Simulation summary

Q: What does DD-PBE0 on HSE06 geometries give for a Sn-for-Hf substitution next to an O interstitial in monoclinic hafnium dioxide (charge +1, spin 1/2, about C1 symmetry, nucleus: Sn with 7 O at 2.03 to 2.40 Å, part of the defect, 2.84 Å from the atom with the most spin) (remark: the isotropic part lacks core polarization)?
A: The a_iso(¹¹⁹Sn) is -10.7 MHz and the anisotropic ¹¹⁹Sn hyperfine coupling constant b (A∥ = a + 2b) is -6.15 MHz.